Calculated properties

With r2SCAN+rVV10, we obtain for a free-standing (100) film of 8 cation layers cut from rock salt (Fm-3m) ZnO (2×2 cell, with 2 H2O taken up on each face per 36 Å² cell) (remark: the same calculation in HSE06 missed its lab check; sensitive to the arrangement of H; the k-mesh can miss a band edge) an ionisation energy from the bulk band edge (mean of both faces) of 5.17 eV. Calculations on a freestanding TiO2 thin film with (001) surfaces and 6 cation layers derived from the orthorhombic α-PbO2-type structure (Pbcn) (indexing cell 4.5 × 5.5 × 4.9 Å, surface cell 2×1, HF coverage per face: 2 per 50 Å²) with r2SCAN+rVV10 (remark: the same calculation in HSE06 missed its lab check; sensitive to the arrangement of H; the k-mesh can miss a band edge) yield an ionisation energy from the bulk band edge (mean of both faces) of 8.03 eV. With r2SCAN+rVV10, we obtain for an unsupported (112) nanosheet comprising 7 cationic layers of t-HfO2 (P42/nmc) (indexed with a = 3.6 Å, b = 3.6 Å, c = 5.2 Å, no adsorbates) (remark: not checked against measurements; the k-mesh can miss a band edge) an energy from the valence band maximum to the vacuum level (average of both surfaces) of 6.66 eV and an electron affinity averaged over both surfaces of 2.33 eV. Calculations on an unsupported (101) nanosheet comprising 5 cationic layers of t-ZrO2 (P42/nmc) (Miller indices referred to a 3.6 × 3.6 × 5.2 Å cell, NH substituted for O, 4 per 45 Å² surface cell on each side) with one-shot HSE06 on r2SCAN+rVV10 orbitals and geometries (remark: this method missed its lab check; sensitive to the arrangement of H; the k-mesh can miss a band edge) yield a bulk-based ionization potential (IP) of the surface with higher E_vac of 6.71 eV and a bulk-based ionization potential (IP) of the surface with lower E_vac of 6.64 eV.